- bare Cu(111) surface, reaction C2H5S2* → C2H4S + SH* at a full inhibitor layer of 1,2-ethanedithiol (bound by ethanedithiol → C2H5S2* + ½ H2; 6.1 per nm²), surface cell area 1.48 nm²: r²SCAN+rVV10 interatomic distance across the newly formed H–S bond in the relaxed product 1.36 Å
- bare TiN(100) surface, reaction Ru(acac)2(CO)2 → C12H13O6Ru* + H* (by C-H scission, with the H going to the surface's N; Ru(acac)2(CO)2 = bis(acetylacetonato)dicarbonylruthenium), surface cell area 1.78 nm²: optB88-vdW//r²SCAN+rVV10 (remark: not checked against measurements) reaction energy from the separated reactants to the adsorbed products, with the surface annealed -2.55 eV
- amorphous HfO2 with 6.7 OH per nm², reaction O-H* + Hf(NEtMe)4 → O-Hf(NEtMe)3* + HNEtMe (Hf(NEtMe)4 = tetrakis(ethylmethylamido)hafnium) at a full inhibitor layer of ethanol (bound by EtOH + OH* → C2H5O* + H2O; 5.9 per nm²), 1.19 nm² cell: rev-vdW-DF2//r²SCAN+rVV10 (remark: not checked against measurements; a lower path may exist; from a constrained structure, not a true saddle; one patch of a glass that a learned potential made) transition-state level, with the zero of energy at the separated reactants 4.80 eV, transition-state destabilization by the inhibitor (positive if raised), inhibited minus uninhibited surface at their respective best sites 6.55 eV
- bare W(110) surface, MoCl5 adsorbed on a full inhibitor layer of 1-octanethiol (bound by OctSH → C8H17S* + ½ H2; 6.1 per nm²), surface cell area 1.48 nm²: r²SCAN+rVV10 (remark: the adsorbed precursor is ionized, so this holds only at about one per cell) closest Cl···H contact, Cl of the molecule to H of an inhibitor 2.84 Å, Mo height of the precursor above the pristine layer's top heavy atom 3.7 Å, adsorbate net charge from Bader analysis -0.41 e
- amorphous SiO2 with 4.1 OH per nm², reaction CoCp(CO)2 → Co(C5H5)(CO)* + CO (CoCp(CO)2 = dicarbonyl(cyclopentadienyl)cobalt) at a full inhibitor layer of acetic acid (bound by AcOH + OH* → C2H3O2* + H2O; 3.4 per nm²), 1.45 nm² cell: r²SCAN+rVV10 (remark: not checked against measurements; one patch of a glass that a learned potential made; the slab has a lower form) energy of the adsorbed products relative to the separated reactants 1.76 eV, net reaction energy with reactants and products at infinite separation 1.92 eV
- bare Ru(0001) surface, reaction C8H20NSi* → CH2* + C7H18NSi* at a full inhibitor layer of butyl(dimethylamino)dimethylsilane (bound by SiMe2(nBu)(NMe2) → SiC8H20N* + ½ H2; 1.9 per nm²), surface cell area 1.57 nm²: rev-vdW-DF2//r²SCAN+rVV10 (remark: r2SCAN+rVV10 missed its lab check on layers' densities and losses) energy barrier 0.26 eV